Calculated properties

Calculations on Sb substituting for As (8-fold site) in Nb4Rh5As5 (I-4) (1 in 15) with optB88-vdW (remark: doubtful: it includes the strain energy of another functional's geometry) yield a substitution energy of 0.13 eV. Calculations on a sheet of Ti2Pt3Se10 (C2/m) (2 layers) with LDA yield an E_vac − E_CBM of 5.29 eV. Calculations on Pb3CdS2Se2 (10-10) (No. 166) (t_film = 3.6 Å) with r²SCAN yield a VBM depth below vacuum of 4.53 eV. Calculations on GaAlS2Se (010) (No. 8) (t_film = 5.6 Å) with PBEsol (remark: doubtful: the cells may differ in a second way, such as a distortion that only some of them made, so their differences needn't come from the stated change) yield a surface energy of 0.54 J/m2.